Computed values

Q: What does LAK give for MgAg2In in Fm-3m, cubic (r2SCAN-relaxed structure) (remark: the lattice has imaginary phonons at 295 K in one or more functionals)?
A: The Sharvin conductance per unit area through the (001) plane is 0.605 ×10¹⁵ S/m², the Sharvin conductance per unit area through the (110) plane is 0.602 ×10¹⁵ S/m² and the Sharvin conductance per unit area through the (111) plane is 0.630 ×10¹⁵ S/m².

Q: What does r²SCAN-D4//ωB97X-D3(BJ) give for gaseous ZnHCl (name: chlorohydridozinc) (remark: not checked against measurements)?
A: The vertical ionisation energy (VIE) is 11.40 eV, the adiabatic ionization potential is 11.37 eV, the AEA is 0.38 eV and the anion vertical electron detachment energy (VEDE) is 1.48 eV.

Task: estimate the HSE06 result for vanadium (V, which isn't a vacancy) on Si's site in Si2ON2 in Cmc21.
Answer: nearest-neighbour V–O distance, charge state +1 1.71 Å, V displacement from the ideal lattice site, charge state +1 0.03 Å, nearest-neighbour V–O distance, charge state 0 1.75 Å, V displacement from the ideal lattice site, charge state 0 0.10 Å, nearest-neighbour V–O distance, charge state -1 1.80 Å and V displacement from the ideal lattice site, charge state -1 0.18 Å

Q: What does LAK + Boltzmann transport with a constant mean free path give for h-ZrRuP in P-62m (r2SCAN structure) (remark: not checked against measurements)?
A: The transverse ordinary magnetoresistance Δρ/ρ0 (three-axis mean, B × mean free path = 100 T·nm) is 2.4 %, the transverse ordinary magnetoresistance Δρ/ρ0 (three-axis mean, B × mean free path = 1000 T·nm) is 55 %, the three-axis-averaged longitudinal orbital magnetoresistance at Bλ = 100 T·nm is 1.2 % and the three-axis-averaged longitudinal orbital magnetoresistance at Bλ = 1000 T·nm is 27 %.

Task: estimate the r²SCAN with spin–orbit coupling + Boltzmann transport with a constant mean free path result for LaNi in Cmcm, orthorhombic (DFT-r2SCAN optimised structure, a0 < c0 < b0) (remark: not checked against measurements).
Answer: transverse ordinary magnetoresistance Δρ/ρ0 (three-axis mean, B × mean free path = 100 T·nm) 1.5 %, transverse ordinary magnetoresistance Δρ/ρ0 (three-axis mean, B × mean free path = 1000 T·nm) 32 %, three-axis-averaged longitudinal orbital magnetoresistance at Bλ = 100 T·nm 0.79 % and three-axis-averaged longitudinal orbital magnetoresistance at Bλ = 1000 T·nm 17 %

Q: What does rev-vdW-DF2 give for c-[C(C(C)(CH2))CHCHCCHCH] adsorbed on Ru(10-11)?
A: The Bader charge on the adsorbate (net) is -1.32 e, the ΔΦ (after minus before adsorption) at one adsorbate per 0.93 nm² is -0.87 eV and the maximum harmonic vibrational wavenumber of the adsorbate is 3124 cm-1.

Task: estimate the r²SCAN-D4//ωB97X-D3(BJ) result for the gas-phase dissociative electron attachment e⁻ + ZrF4(thf) → ZrF3(thf) + F⁻ (thf: tetrahydrofuran) (remark: not checked against measurements).
Answer: 0 K thermochemical limit for the reaction 3.46 eV

Q: What does RPBE//rev-vdW-DF2 give for the decomposition of adsorbed Ta(NH3)Cl2 to adsorbed Ta(NH3)Cl and adsorbed Cl on the nitrogen-terminated (10-11) face of ε-TaN?
A: The activation barrier relative to the adsorbed reactant is 0.26 eV.

Task: estimate the ωB97M-V//ωB97X-D3(BJ) result for the gas-phase dissociation Rh(C5Me5)(CO) → Rh(CO) + C5Me5 (remark: not checked against measurements; a ground state's spin is unsure).
Answer: bond dissociation energy (BDE) at 0 K 2.77 eV

Q: What does ωB97M-V//ωB97X-D3(BJ) give for gaseous GeCl2(OEt) (name: dichloro(ethoxo)germanium)?
A: The contribution of chlorine 3p atomic orbitals to the molecular orbital that loses an electron on vertical ionization is 30 %, the contribution of germanium 4s atomic orbitals to the molecular orbital that loses an electron on vertical ionization is 24 %, the contribution of germanium 4p atomic orbitals to the molecular orbital that loses an electron on vertical ionization is 24 %, the contribution of oxygen 2p atomic orbitals to the molecular orbital that loses an electron on vertical ionization is 15 %, the ionized-orbital character not attributable to occupied free-atom shells (vertical ionization) is 4 % and the root-mean-square radius of the orbital emptied on vertical ionisation is 2.0 Å.

Task: estimate the ωB97X-D3(BJ) result for the transition state for the abstraction channel leading to SiH(CH2)(CH3)2 + H2O in the gas-phase reaction of SiH(CH3)3 with OH (along the doublet reaction coordinate).
Answer: abs(ν_imag) 585 cm-1, net charge of the first reactant fragment from Hirshfeld population analysis 0.08 e and net spin population on the first reactant fragment 0.35

Q: What does r²SCAN on r²SCAN+rVV10 geometries give for a surface Al atom (bonded to 2 F and 2 O, and to C of the adsorbate; 1.0 Å below the adsorbate-free surface's top heavy atom) beside intact adsorbed InMe3 on F-terminated amorphous Al2O3 (7.2 F nm⁻²) (θ = 0.90 nm⁻²) (remark: one small patch, and a learned potential made the glass; the surface is metastable, as it has a lower form; at best metastable, as a reacted form is lower; a bond of the surface opens)?
A: The ground-state Bader charge of Al is 2.48 e and the final-state Bader charge of Al, including the core-hole charge is 2.85 e.

Q: What does PBEsol give for a free-standing 1.2 nm thick (110) film of CoAl in Pm-3m (6 atomic layers, with 8.9 Cl atoms/nm² adsorbed in an ordered layer on the top face) (remark: not checked against measurements; the adsorbed atoms are so close that they probably repel and overlap)?
A: The adsorption energy per Cl atom relative to ½ Cl2 (negative = bound, no ZPE) is -1.83 eV.

Task: estimate the PBEsol on r²SCAN geometries result for Mo diffusion via vacancies in titanium nitride in Fm-3m, cubic (substituting for Ti, as a complex with a vacant Ti site) (remark: not checked against measurements).
Answer: Eb(solute–vacancy), with Eb > 0 for attraction 0.13 eV

Q: What does HSE06 give for a W dopant on a Ga site in CuAu-I ordered In0.5Ga0.5As (chemically ordered alloy, most stable configuration at every charge state) (remark: not checked against measurements)?
A: The ΔV_rel (q = +1, EF = EV) is 4.4 Å3, the relaxation volume in charge state +1 with the Fermi level at the conduction band minimum is 21.0 Å3, the biaxial strain coefficient of the formation energy ((001) plane, tensile strain positive) in charge state +1, Fermi energy at the valence-band maximum is -58 meV/% and the uniaxial-stress strain coefficient of the formation energy along [100], indexed in the tetragonal cell, tensile strain positive, q = +1, Fermi energy at the valence-band edge is -29 meV/%.

Task: estimate the PBEsol + defect scattering theory result for Cr on Ni's site in NiAl in Pm-3m (remark: not checked against measurements; the functionals differ widely).
Answer: residual resistivity increase per at.% of defects, dilute limit 12.8 μΩ cm per at.%

Q: What does ωB97M-V/SMD//B3LYP-D4 give for the third transition state in the aqueous cleavage of the Si-N bond of Si(NH2)(OH)2-NH2 (a cluster model of silicon nitride) by water (3 further explicit waters, in pure water, associative path; at this point: 2 H transfers)?
A: The Wiberg index of the scissile Si–N bond to the leaving group is 0.43, the partial charge on the central Si from IAO population analysis is 1.81 e and the partial charge on the leaving nitrogen from intrinsic atomic orbital analysis is -0.76 e.

Task: estimate the r²SCAN result for an N atom (bonded to 5 Ti at 2.01 to 2.24 Å; in the electrode's outer plane) in a stack of MIM structure with a monoclinic ZrO2(010) dielectric, TiN(001) electrodes and 5.5 × 10¹⁴ cm⁻² of excess O (remark: one small model of the interface).
Answer: ground-state Bader charge of N -1.63 e

Q: What does r²SCAN+rVV10//rev-vdW-DF2 give for the (10-10) surface of VSi2 in P6222 (outer planes as cut: Si2/Si/V2/Si at depths of 0.0/0.6/1.3/2.0 Å) (remark: not checked against measurements)?
A: The surface energy (at mid-range chemical potentials) is 2.37 J/m^2.

Task: estimate the PBEsol on HSE06 geometries result for a Cl dopant on a C site in beta-silicon carbide (3C phase, S = 1/2 center with net charge +2 e, local symmetry close to Td) (remark: the cell is far too small for this state).
Answer: spin population summed over all C atoms 0.23 electrons, spin population summed over all Cl atoms 0.01 electrons and spin population summed over all Si atoms 0.76 electrons

Task: estimate the r²SCAN+rVV10 result for La-doped, O-deficient Pca2_1 HfO2 with La on 6.25% of cation sites and O vacancies on 1.56% (charge-compensating) plus 3.12% (uncompensated) of the O sites (at zero stress, single quasirandom Hf30La2O61 supercell without domain walls, tensor axes: 1 long axis, 3 along P (P = 0 in fluorite)).
Answer: clamped-ion piezoelectric constant e33 0.54 C/m², e33 − e33^(0), with e33^(0) the clamped-ion term -2.12 C/m² and elastic stiffness coefficient C33, clamped-ion contribution 423 GPa

Task: estimate the r²SCAN+rVV10 result for the reaction As-Se + H2O → As-OH + H-Se of one molecule with one As-Se bond in amorphous phase of As2Se3 (single typical site: bond length 2.43 Å, As under attack with 3 Se neighbors, departing Se with 2 As neighbors and a bond angle of 98°) (remark: this method missed its lab check on reaction energies; a learned potential made the glass).
Answer: overall reaction energy from the free gas molecule and guest-free glass to the product (negative if downhill) 0.71 eV

Q: What does ωB97M-V/SMD//B3LYP-D4 with 12 explicit outer waters plus a DLPNO-CCSD(T) correction found without them give for the loss of H⁺ from C3H7NO2 to give C3H6NO2⁻ in water (ligand, in any protonation state: L-alaninate) (remark: the method's mean absolute error on like measurements is 1.0 log units)?
A: The dissociation constant (pKa, 25 °C) is 10.0.

Task: estimate the r²SCAN result for an O atom (bonded to 1 In, 1 Ga and 2 Zn; 2.82 Å from the defect) at an O vacancy holding two H (charge 0; as two H on metals; the missing O was bonded to 2 In and 2 Zn; nearest metals Zn at 1.8 Å, In at 2.2 Å, In at 2.4 Å, Zn at 3.0 Å and Ga at 3.4 Å) in amorphous mixed oxide of indium, gallium and zinc in the atomic proportions 1:1:2 (remark: such values missed their lab check; a learned potential made the glass).
Answer: ¹⁷O quadrupolar coupling constant C_Q -3.13 MHz and asymmetry ηQ of the quadrupole coupling tensor 0.63

Q: What does r²SCAN ΔSCF on r²SCAN+rVV10 geometries give for a Mg atom (bonded to 4 C, and to 2 Si of the surface) of intact adsorbed MgCp2 on bare Si(100), with buckled dimers (p(2×2)) (coverage 0.85 per nm²) (remark: its lab check passed, but had no case like this; partly dissociated, with a bond stretched by over 18%; its calibration, in a metal, may not carry over)?
A: The BE(Mg 2p3/2) relative to E_vac of the surface prior to adsorption (single-line experimental calibration) is 56.13 eV.

Q: What does scalar-relativistic MP2 give for an isolated pair of neutral B and As atoms (lowest electronic state found, relative to the separate atoms) (remark: not checked against measurements)?
A: The interaction potential at an internuclear distance of 0.8 Å is 73.48 eV, the interaction potential at an internuclear distance of 0.9 Å is 46.54 eV, the interaction potential at an internuclear distance of 1 Å is 29.15 eV, the interaction potential at an internuclear distance of 1.1 Å is 17.42 eV, the interaction potential at an internuclear distance of 1.2 Å is 9.515 eV and the interaction potential at an internuclear distance of 1.3 Å is 4.303 eV.

Task: estimate the CCSD(T) with measured sublimation enthalpies result for the reaction MoF6(g) + (CH3)2NNH2(g) → Mo(s) + 2 HCN(g) + 6 HF(g).
Answer: ΔH(298 K) of reaction 0.81 eV

Q: What does transition-state theory with Eckart tunneling on PBE0-D3(BJ)//ωB97X-D3(BJ) give for the gas-phase reaction NH3 + cyclo[OSiH2OSiH2] → NH2SiH2OSiH2OH (second reactant: a molecular model of a siloxane ring of two Si; surface modeled: silica) (remark: not checked against measurements)?
A: The log10 of the high-pressure-limit rate constant (cm³ molecule⁻¹ s⁻¹) at 100 °C is -17.8, the log10 of the high-pressure-limit rate constant (cm³ molecule⁻¹ s⁻¹) at 200 °C is -16.7, the log10 of the high-pressure-limit rate constant (cm³ molecule⁻¹ s⁻¹) at 300 °C is -16.0 and the log10 of the high-pressure-limit rate constant (cm³ molecule⁻¹ s⁻¹) at 400 °C is -15.5.

Q: What does ωB97M-V//ωB97X-D3(BJ) give for AsH(CF3)⁻ formation by gas-phase elimination of atomic H from AsH2(CF3)⁻ (remark: not checked against measurements; the ion is at best metastable)?
A: The dissociation energy D_0 is 0.90 eV.

Task: estimate the detailed balance with unit sticking on rev-vdW-DF2 result for SiHI3 adsorbate on the silicon-terminated (111) face of TiSi2 in the C54 structure (remark: this method missed its lab check on binding energies; some starts fell apart, so it may be short-lived).
Answer: log10 k_des (s⁻¹) at 200 °C 10.8, log10 k_des (s⁻¹) at 300 °C 11.8 and log10 k_des (s⁻¹) at 400 °C 12.5

Q: What does scalar-relativistic LDA give for a single gas-phase pair of neutral Li and Ni atoms (lowest potential curve found, separated-atom asymptote set to zero) (remark: not checked against measurements)?
A: The interaction potential at an internuclear distance of 0.7 Å is 56.62 eV, the interaction potential at an internuclear distance of 0.8 Å is 31.52 eV, the interaction potential at an internuclear distance of 0.9 Å is 17.42 eV, the interaction potential at an internuclear distance of 1 Å is 9.571 eV, the interaction potential at an internuclear distance of 1.1 Å is 5.179 eV and the interaction potential at an internuclear distance of 1.2 Å is 2.678 eV.

Task: estimate the PBE0-D3(BJ) result for the gas-phase reaction Mo(OEt)6 + H2O → Mo(OH)(OEt)5 + EtOH (remark: not checked against measurements; the barrier from the reactants' complex may be much higher).
Answer: Δ‡H (one step, 298 K, from separated reactants) 60.8 kJ mol⁻¹ and activation entropy at 298 K and 1 bar for a single step, relative to separated reactants -174 J/(mol K)